Calculated properties

LaCuSi (lanthanum copper silicide) (P4/nmm)
functional: HSE06
calculated bandgap energy: 0.00 eV

C8H16Cl2O4Pu (P-1)
functional: r2SCAN+rVV10
local magnetic moment on Pu: 1.62 μB

AgBi2SbTe4 (P2/m)
functional: r2SCAN+rVV10
optical reflectivity R at 450 nm: 77 %
optical reflectivity R at 550 nm: 74 %
optical reflectivity R at 633 nm: 72 %
optical reflectivity R at 650 nm: 71 %

Au2ZrGe (gold zirconium germanide) (P4/mmm)
functional: r²SCAN
average Bader volume of Au: 20.3 Å³
average Bader volume of Zr: 13.9 Å³
average Bader volume of Ge: 19.0 Å³

Ca2GaSi (P21/m)
functional: r²SCAN
Ca 3d contribution to N(EF) in states per eV per Ca atom: 0.32
Ga 4s contribution to N(EF) in states per eV per Ga atom: 0.013
Ga 4p contribution to N(EF) in states per eV per Ga atom: 0.50
Si 3p contribution to N(EF) in states per eV per Si atom: 0.27

YMg2Ni intermetallic (Cmcm)
functional: r²SCAN
remark: metallic, and in good metals electrons carry most of the heat
Pugh ratio (K/G): 2.17
P-wave velocity VP: 5.00 km s⁻¹
transverse speed of sound: 2.67 km s⁻¹
Debye-averaged speed of sound: 2.98 km s⁻¹
Debye temperature θD: 324 K
lower limit of lattice thermal conductivity: 0.76 W m⁻¹ K⁻¹

NaCu2HfCl8 (sodium copper hafnium chloride) (P-1)
functional: r2SCAN+rVV10
in-plane electron effective mass: 12 m0
electron density-of-states effective mass: 11 m0
CB effective density of states at 300 K: 8.9e+20 cm^-3
gap to the next-higher conduction band in the same spin channel: 2.35 eV
effective mass of holes: 3.3 m0
intralayer hole effective mass: 2.2 m0

Hf2RuRh (Fm-3m)
functional: r²SCAN
cell volume per atom: 17.0 Å³/atom

Sc2ZrPd3 intermetallic (Cmmm)
functional: r²SCAN
magnitude of CQ(Zr): 4.17 MHz
highest-frequency Zr NQR line: 1.16 MHz

C18H15Cl3PSb (P-1)
functional: r2SCAN+rVV10 shifted to the HSE06 gap
photon energy at which the direct absorption coefficient reaches 1 μm⁻¹: 3.86 eV
calculated energy difference ΔE (absorption onset minus band gap): 0.16 eV
photon energy at which the direct absorption coefficient reaches 10 μm⁻¹: 3.94 eV
direct optical absorption coefficient α at λ = 589 nm: 0.00 per μm
η_max of an ideal 0.5 μm thick solar cell (direct transitions only): 0.2 %

trilithium niobate (Pmn21)
functional: r2SCAN shifted to the HSE06 gap
long-wavelength limit of the optical refractive index n∞: 1.81
clamped-ion dielectric permittivity ε(∞): 3.28
n(589 nm): 1.84
long-wavelength birefringence: 0.006
birefringence at 589 nm: 0.006
Abbe value: 43

NaFe4Mo5O20 (sodium iron molybdenum oxide) (P-1)
functional: r2SCAN+U
formation energy per atom: -1.89 eV atom⁻¹